a C dangling bond (backed by three C, a C on a Si site of the top layer) with P in place of the C near the interface of SiO2 on the polar faces of 4H-SiC (model 4), 1.1 Å into the 4H-SiC from interface 1, the Si face, (0001), of 4H-SiC against SiO2 / HSE06 hybrid DFT (remark: one site in one model; not checked against measurements) / passivation reaction energy (negative if exothermic) exchanging atoms with black P and graphite (Fermi level at mid-gap of 4H-SiC) -2.78 eV